HSE06 predicts that La4Bi2O9 (space group #1) (carriers: electrons) has a HSE06 minimum same-k energy spacing from the lowest conduction band to the next near the conduction band minimum (up to 5 eV) of 0.24 eV.

r2SCAN predicts that the (110) surface plane of Co7SnSi16 (space group #225) (non-spin-polarized) has a surface energy per unit area of 1.5 J m⁻².

revTPSS gives TaNbC (space group #156) a V/N of 14 Å³ per atom.

r2SCAN+U gives Sr15Cu8Ir8SbO48 (space group #1) a D_calc of 7.13 g/cm3 and an energy above the lowest-energy combination of other phases of 40 meV per atom.

r2SCAN+U gives Sr16Ni15IrO48 (space group P-1) a shear modulus of 37 GPa and a Young's modulus of 100 GPa.

HSE06 predicts that ZnGaAlO4 (space group #74) has a calculated smallest valence-to-conduction band separation at the same k-point of 5.18 eV and a bandgap calculated with spin–orbit coupling (SOC) of 5.10 eV.

r2SCAN gives the (01-15) surface plane of Sr2Ca2Al15 (space group #166) a surface energy per unit area of 0.6 J m⁻².

HSE06 gives Bi24V2O41 (space group #16) a ΔH_f of -1.3 eV atom⁻¹.

G0W0@r2SCAN gives CdC4N2H14Cl4 (space group P21/c) a calculated E_g (G0W0) of 6.12 eV.

RPBE predicts that YHf2N3 (space group C2/m) (slab: large) has a ΔE_H (RPBE) of -0.461 eV.

r2SCAN predicts that Mg4Ir7Ge6 (space group #229) has a magnetic moment per atom of 0.0 μB/atom.

r2SCAN+rVV10 predicts that Sc6CoCu5 (space group Immm) has a D_calc of 5.40 g/cm3, an energy above the lowest-energy combination of other phases of 11 meV per atom, an E_coh of 4.51 eV atom⁻¹ and a D(E_F) of 0.63 per eV per atom.